Simulation summary

Crystal; Symmetry; Functional; Mean bond length between the Ru site and its 10 nearest neighbours [Å]
RuNiGeSi; Pm, No. 6; DFT-PBE; 2.651
CoRuNi₂Si₄; Pm, No. 6; DFT-PBE; 2.575
ordered RuGe₀.₂₅Si₀.₇₅; Pm, No. 6; DFT-PBEsol; 2.650
CoRu₃Si₄; Pm, No. 6; DFT-PBE; 2.633